Computed values

lithium cyanate (R3m) / r2SCAN / volumetric mass density: 1.89 g/cm3 / signed distance to the hull of all other phases (positive above): 104 meV atom⁻¹ / cohesive energy (E_coh): 5.28 eV atom⁻¹
Cs₂BaCaH₆ (Fm3̄m) / r2SCAN / volumetric mass density: 3.24 g/cm3 / signed distance to the hull of all other phases (positive above): 44 meV atom⁻¹ / cohesive energy (E_coh): 2.41 eV atom⁻¹
MnAg₃In₂ (P3̄m1) / r2SCAN / volumetric mass density: 8.99 g/cm3 / signed distance to the hull of all other phases (positive above): 63 meV atom⁻¹ / cohesive energy (E_coh): 2.76 eV atom⁻¹ / D(E_F): 0.35 per eV per atom
Lu₈O₁₁ (Cc) / r2SCAN / volumetric mass density: 9.39 g/cm3 / signed distance to the hull of all other phases (positive above): 29 meV atom⁻¹ / cohesive energy (E_coh): 7.16 eV atom⁻¹